Calculated properties

DFT-PBEsol gives the band of the rock of CH3 bonded to C (mixed with the twist of CH2 bonded to C and two Rh; the 3rd highest in wavenumber of 3 such; one mode per cell) at the reacting site before the step Et* + H* → C2H6 (earlier: C2H6 dissociates at a bond to H) on bare Rh(111) surface (simulation cell of 1.0 nm²) (remark: such values missed their lab check in r2SCAN+rVV10) a band position (harmonic approximation) of 830 1/cm.

r2SCAN+rVV10 predicts that the band of the bend of OH bonded to two Hf (the 2nd highest in wavenumber of 4 such; one mode per cell) at the reacting site after the step O-H* + O-HfCl3* → (O)2HfCl2* + HCl (earlier: HfCl4 binds at O-H and loses Cl as HCl; one surface proton had also moved) on hydroxyl-covered monoclinic HfO₂(001) with 7.6 bridged OH groups per nm² (simulation cell of 1.1 nm²) (remark: such values missed their lab check in r2SCAN+rVV10; the product may have lower forms) has a band position (harmonic approximation) of 787 1/cm and an ω_harm (D in place of H) of 589 1/cm.

rev-vdW-DF2 predicts that the band of the bend of OH bonded to Ga and In (the lower in wavenumber of 2 such; one mode per cell) at the reacting site before the step O-ZrCl3* + H2O → O-ZrCl2(OH)* + HCl (earlier: ZrCl4 binds at O-H and loses Cl as HCl) on amorphous InGaZnO₄ surface model (OH coverage = 6.9 nm⁻²) (simulation cell of 1.2 nm²) (remark: such values missed their lab check in r2SCAN+rVV10; one small patch, and a learned potential made the glass; other bonds also changed, which the equation doesn't show; less sure, as it couples to atoms that were held) has a band position (harmonic approximation) of 790 1/cm.

RPBE at r2SCAN's lattice predicts that the (Si_Al–C_As) defect complex in zinc-blende AlAs (No. 216) (charge 0, C3v symmetry, local vibrational mode: the 2nd highest of 5 found about its light atoms, 2-fold degenerate) (remark: further local modes may be missing) has a harmonic vibrational frequency (64-site supercell, single k-point) of 566 1/cm.

r2SCAN+rVV10 predicts that the band of the torsion of OH bonded to Si (one mode per cell) at the reacting site after the step O-SiMe3* + SiH(NMe2)3 → O-SiH(NMe2)2* + SiMe3(NMe2) (earlier: SiMe3(NMe2) binds at O-H and loses NMe2 as HNMe2) on α-cristobalite SiO₂(101) slab bearing 4.9 single silanols (≡Si-OH) per square nanometer of surface (simulation cell of 1.6 nm²) (remark: such values missed their lab check in r2SCAN+rVV10; the product may have lower forms) has a band position (harmonic approximation) of 1011 1/cm.

r2SCAN+rVV10 gives the band of the antisymmetric stretch of H bonded to Mo and Si (mixed with the symmetric stretch of H bonded to Mo and Si; one mode per cell) at the reacting site before the step SiH2* → SiH* + H* (earlier: SiH4 dissociates at its bond to H, then the fragment gives H to the face) on bare Mo(110) surface (simulation cell of 1.1 nm²) (remark: such values missed their lab check in r2SCAN+rVV10) a band position (harmonic approximation) of 1046 1/cm and an ω_harm (D in place of H) of 752 1/cm.

rev-vdW-DF2 gives the band of the N-H stretch of NH bonded to two Si (2 modes per cell) at the reacting site after the step N-H* + HfCl4 → N-HfCl3* + HCl on β-Si₃N₄(101̄0) surface terminated with 4.5 NH₂ and 4.5 NH per nm² (simulation cell of 1.3 nm²) (remark: such values missed their lab check in r2SCAN+rVV10; the product may have lower forms) a harmonic freq. (intensity-weighted avg.) of 3461 1/cm.

RPBE at r2SCAN's lattice gives Cl on Te's site next to Na on Cd's site in zinc-blende CdTe (F-43m) (charge 0, C3v symmetry, local vibrational mode: the 2nd highest of 2, 2-fold degenerate) (remark: the cell may be too small; may lie within the host's longitudinal optical band) a harmonic vibrational frequency (64-site supercell, single k-point) of 163 1/cm.